First-principles data

Electrons in MgAl2Se4 [R-3m] was studied in r²SCAN + SOC, where its Seebeck coefficient at 300 K (doping 1e+18 per cm³) equals -299 μV/K, its Seebeck coefficient at 300 K (doping 1e+19 per cm³) equals -126 μV/K, its Seebeck coefficient at 300 K (doping 1e+20 per cm³) equals -87 μV/K and its Seebeck coefficient at 300 K (doping 1e+21 per cm³) equals -57 μV/K.
Within r²SCAN, GaAlTeS [P3m1] is found to have a refractive indices for light polarised (across c) of 2.750 and a refractive indices for light polarised (along c) of 2.311.
Within r²SCAN+U and HSE06, CoMnO₆Sm₂ [#14] is found to have a highest polar longitudinal frequency of 678 cm-1.
Eu(OH)3 [P63/m] was studied in r²SCAN (remark: Force constants that were fitted to randomly displaced supercells do give a clearly imaginary mode, which these waves may have missed), where its mean on site force constant (Eu) equals 214 N/m, its mean on site force constant (O) equals 358 N/m and its mean on site force constant (H) equals 282 N/m.